* VMoTaO6 (space group P-421m), (001) surface, 17.1 Å film: GGA-PBEsol DOS within ~0.2 eV of EF 0.276 states/eV per atom
* Li3TbBi2 (space group P-3m1), (10-10) face, film thickness 8.0 Å: GGA-PBEsol DOS within ~0.2 eV of EF 1.256 states/eV per atom, near-EF spin polarization -88.98 %, maximum atom-resolved spin moment 5.797 Bohr magnetons
* Mo3CrC4 (space group Imm2), (100) face, film thickness 4.3 Å: GGA-PBEsol DOS within ~0.2 eV of EF 0.732 states/eV per atom
* CaTi2N3 (space group Immm), (010) surface, 6.2 Å film: DFT-LDA DOS within ~0.2 eV of EF 0.318 states/eV per atom
* MoReSe4 (space group Pmmn), atomically thin sheet, 1-layer: MS-PBEl DOS within ~0.2 eV of EF 0.452 states/eV per atom
* Nb4Sn3 (space group I4/mmm), (101) face, film thickness 3.5 Å: HSE DOS within ~0.2 eV of EF 0.737 states/eV per atom
* ordered Ta0.5Nb0.5C (space group R3m), (11-20) face, film thickness 7.7 Å: r²SCAN+SOC DOS within ~0.2 eV of EF 0.407 states/eV per atom
* Nb2Cu, thin film exposing the (001) face, ca. 9 Å thick, outermost niobium exchanged for zirconium: v2-sregTM DOS within ~0.2 eV of EF 1.004 states/eV per atom
* Co2ZnAl3 (space group P4/mmm), (101) face, film thickness 10.9 Å: HSE DOS within ~0.2 eV of EF 0.268 states/eV per atom, near-EF spin polarization -7.85 %, maximum atom-resolved spin moment 1.672 Bohr magnetons
* Cu3In (space group I4/mmm), (100) face, film thickness 7.6 Å: mBEEF (remark: doubtful) DOS within ~0.2 eV of EF 0.310 states/eV per atom
* Ti2WRh (space group P4/mmm), (110) face, film thickness 6.6 Å: r²SCAN DOS within ~0.2 eV of EF 1.183 states/eV per atom
* CoAl6Ge2 (space group P-62m): HISS DOS within ~0.2 eV of EF 0.151 states/eV per atom